{"formula": "Sr6Y2Al4O15", "sg": "C2", "case": "point defect Y(Sr), Wyckoff position 2b at (0, 0.94, 0.5), most favourable chemical potential limit for the defect", "xc": "r2SCAN with HSE06 band edges", "remark": "further charges may be stable", "defect formation energy E^f for a mid-gap Fermi level [eV]": -0.92}
{"formula": "SrSn(PO4)2", "sg": "C2/c", "case": "interstitial H, in the growth that favours it most", "xc": "r2SCAN with HSE06 band edges", "defect formation energy E^f for a mid-gap Fermi level [eV]": 0.87}